First-principles data

Ba4NiO5 (barium nickel oxide) (space group Immm, #71) by r²SCAN+U → bulk modulus 88 GPa
Ta3Ge (tantalum germanide) (space group Pnma, #62) by DFT-r2SCAN → bulk modulus 205 GPa
CaPt3Si (calcium platinum silicide) (space group P4mm, #99) by DFT-r2SCAN → bulk modulus 150 GPa
Bi4Ta6Nb12O13 (bismuth tantalum niobium oxide) (space group P4/mmm, #123) by DFT-r2SCAN → bulk modulus 153 GPa
Ni2(AsO4)Cl (space group I41/amd, #141) by DFT-r2SCAN → bulk modulus 133 GPa
HfBeSi (space group P63/mmc) by DFT-r2SCAN → bulk modulus 153 GPa
Ac2InGe2 (actinium indium germanide) (space group P4/mbm, #127) by DFT-PBEsol → bulk modulus 57 GPa
LiSi11B6 (space group Pmna, #53) by DFT-r2SCAN → bulk modulus 106 GPa